First-principles data

At the r2SCAN+rVV10 level, K₂NpGeTe₄ (P2/m) shows an average Bader charge of K of 0.79 e, an average Bader charge of Np of 1.70 e, an average Bader charge of Ge of 0.55 e and an average Bader charge of Te of -0.96 e.
According to r2SCAN, CsH₃P₂O₇·H₂O (P1̄) has an average Bader charge of Cs of 0.93 e, an average Bader charge of H of 0.65 e, an average Bader charge of P of 3.87 e and an average Bader charge of O of -1.49 e.
According to r2SCAN, the silver bismuth oxide Ag₃BiO₃ (I4₁) has an average Bader charge of Ag of 0.51 e, an average Bader charge of Bi of 1.83 e and an average Bader charge of O of -1.12 e.
At the r2SCAN level, MgTeO3 (Pnma) shows an average Bader charge of Mg of 1.77 e, an average Bader charge of Te of 2.32 e and an average Bader charge of O of -1.36 e.
At the r2SCAN+rVV10 level, the nickel selenide NiSe₄ (P2₁/c) shows an average Bader charge of Ni of 0.49 e and an average Bader charge of Se of -0.12 e.
According to r2SCAN, Sc₄GeSbTe₂ (P2/m) has an average Bader charge of Sc of 1.59 e, an average Bader charge of Ge of -1.98 e, an average Bader charge of Sb of -1.67 e and an average Bader charge of Te of -1.35 e.
At the r2SCAN+rVV10 level, the actinium tin iodide Ac₂SnI₂ (R3̄m) shows an average Bader charge of Ac of 1.78 e, an average Bader charge of Sn of -2.06 e and an average Bader charge of I of -0.75 e.
At the r2SCAN+rVV10 level, the Ba-Ga-Bi compound BaGa₂Bi₂ (I4/mmm) shows an average Bader charge of Ba of 1.29 e, an average Bader charge of Ga of -0.06 e and an average Bader charge of Bi of -0.58 e.